wurtzite GaN, Al_Ga–F_i center, charge 0, spin 1/2, about Cs symmetry, nucleus: Ga with 4 N at 1.94 to 1.95 Å, 1.94 Å from the atom with the most spin, mean of 2 alike / DD-PBE0 on HSE06 geometries (remark: this charge is never the stable one; the isotropic part lacks core polarization) / isotropic hf interaction constant a of ⁶⁹Ga -59.7 MHz / axial hyperfine coupling constant b of ⁶⁹Ga (with A∥ = a + 2b) -1.19 MHz